A (010) film of Sr3PdCu (about 8 Å thick (on the ordered crystal's own axes), with Na for the outermost Sr) was studied in r²SCAN, where its density of states within about 0.2 eV of the Fermi level equals 0.495 states/eV per atom.
A sheet of V2CS2 (P-3m1) (1 layer) was studied in rMS-RPBEl, where its density of states within about 0.2 eV of the Fermi level equals 0.325 states/eV per atom.
Pd2 Ta1 (Immm) was studied in r²SCAN+SOC, where its density of states within about 0.2 eV of the Fermi level equals 0.559 states/eV per atom and its mean Fermi velocity equals 5.244 10⁵ m/s.
A (110) film of Ta2AuAl (about 8 Å thick, with Sn for the outermost Al) was studied in SG4, where its density of states within about 0.2 eV of the Fermi level equals 0.577 states/eV per atom.
A (110) slab of Ta2 Ti1 (I4/mmm) (11.6 Å slab) was studied in r²SCAN, where its density of states within about 0.2 eV of the Fermi level equals 1.530 states/eV per atom.
A (100) slab of Co1 Ge2 Hf2 (P4/mbm) (9.3 Å slab) was studied in r²SCAN, where its density of states within about 0.2 eV of the Fermi level equals 0.377 states/eV per atom.
Within HSE06, a (10$\bar{1}$0) slab of Ga1 Hf2 Mn3 (P6$_{3}$/mmc) (8.5 Å slab) is found to have a density of states within about 0.2 eV of the Fermi level of 0.459 states/eV per atom, a spin polarisation near the Fermi level of -14.50 % and a largest spin moment on one atom of 4.321 μB.
Ag1 Ba5 (P4/mmm) was studied in GGA-PBEsol, where its density of states within about 0.2 eV of the Fermi level equals 1.458 states/eV per atom.
The (100) surface of YRuSn3 (I4mm) (7.0 Å film) was studied in GGA-PBEsol (remark: doubtful: the cell's symmetry or starting geometry may have kept it from a lower structure), where its density of states within about 0.2 eV of the Fermi level equals 0.722 states/eV per atom.
Within GGA-PBEsol, a (100) slab of In1 Pd3 Sn1 (C2/m) (14.6 Å slab) is found to have a density of states within about 0.2 eV of the Fermi level of 0.353 states/eV per atom.
The (100) surface of Ti2CuH2 (I4/mmm) (7.8 Å film) was studied in optB88-vdW, where its density of states within about 0.2 eV of the Fermi level equals 0.702 states/eV per atom.
Within TM, SrMg5In2 (Immm) is found to have a density of states within about 0.2 eV of the Fermi level of 0.400 states/eV per atom.
Nb4 Ti1 (C2/m) was studied in SG4, where its density of states within about 0.2 eV of the Fermi level equals 1.498 states/eV per atom.
A (100) slab of C1 In1 Zr3 (C2/m) (9.7 Å slab) was studied in GGA-PBEsol, where its density of states within about 0.2 eV of the Fermi level equals 0.854 states/eV per atom.
B1 La1 N1 Pt1 (P4/nmm) was studied in LDA, where its density of states within about 0.2 eV of the Fermi level equals 0.324 states/eV per atom.
The (010) surface of TaNbCo2 (P21/m) (7.8 Å film) was studied in vdW-DF2, where its density of states within about 0.2 eV of the Fermi level equals 0.983 states/eV per atom.